Simulation summary

Hf2Ge, (101) film, about 8 Å thick, with Al for the outermost Hf
functional: DFT-PBEsol
work function: 4.21 eV

MnCoGe in P63/mmc, (11-20) surface, 4.0 Å film
functional: DFT-PBEsol
work function: 4.67 eV

Hf2ZrC3 in P-3m1, no. 164, (10-10) surface plane, thickness t = 8.6 Å
functional: WC
work function: 3.58 eV

TiNiGeSi in Pmn21, no. 31, (100) surface plane, thickness t = 7.6 Å
functional: DFT-PBEsol
work function: 4.33 eV

GaGeTe, neutral V(Ga) defect in a sheet, 24-atom supercell
functional: RPBE
remark: doubtful
work function: 4.73 eV

TiTa2 in P-3m1, (0001) surface, 5.7 Å film
functional: vdW-DF2
work function: 3.47 eV

MoCrSi2 in P21, no. 4, (001) surface plane, thickness t = 14.1 Å
functional: DFT-PBE
work function: 4.12 eV

AgAl5 in P2/m, no. 10, (001) surface plane, thickness t = 20.8 Å
functional: DFT-PBEsol
work function: 4.07 eV

ZrSnS2Se2 in Pm, sheet, 1 layer
functional: DFT (LDA)
remark: doubtful
work function: 6.13 eV

L21 NbRu2Al, (110) surface plane, thickness t = 6.6 Å
functional: DFT (r2SCAN)
work function: 4.55 eV

ordered Hf0.25Zr0.75 in P63/mmc, no. 194, (0001) surface plane, thickness t = 7.6 Å
functional: DFT-PBEsol
work function: 4.36 eV

C54-TiSi2, (010) surface plane, thickness t = 8.2 Å
functional: DFT-PBEsol
work function: 4.57 eV
experimental value: TiSi2 (Fddd): work function 3.95 eV

Ti2CN in R-3m, (10-10) surface, 4.4 Å film
functional: r2SCAN+rVV10
work function: 4.37 eV

GaSe, neutral Se-on-Ga antisite in a sheet, 36-atom cell
functional: DFT-PBE
remark: doubtful
work function: 5.12 eV

WGeSi in Cmcm, (010) surface, 12.1 Å film
functional: DFT (r2SCAN)
work function: 4.35 eV

ZnSnBi2 in R3m, no. 160, (11-20) surface plane, thickness t = 9.2 Å
functional: PBE+D3(BJ)
work function: 4.00 eV